Simulation summary

r2SCAN meta-GGA predicts that a strontium-on-indium substitution (Sr_In) in cubic Al3InAs4 (space group P-43m) (alloy with ordered site occupancies) has a net atomic charge of Sr from Bader analysis, defect charge state -1 of 1.40 e.